Calculated properties

PBEsol on HSE06 geometries gives the Sb_{Sn}–Zn_{Sn} complex in cassiterite (stannic oxide) (charge 0, spin 1/2, about Cs symmetry, nucleus: Sn with 6 O at 2.06 to 2.08 Å, 4.8 Å from the atom with the most spin, mean of 2 alike) a Voronoi spin population of the atom of 0.000 electrons.
PBEsol on r2SCAN+rVV10 geometries gives perovskite BaZrO3 with 1 Bi for Ba and 1 Li for Ba in 8 formula units (lowest arrangement found, stress-free, space group P4mm, pseudocubic axes a ≤ b ≤ c) (remark: this method missed its lab check) a clamped-ion permittivity ε∞,a of 4.92, an ε^∞_bb of 4.92 and a clamped-ion dielectric constant in the c direction of 4.88.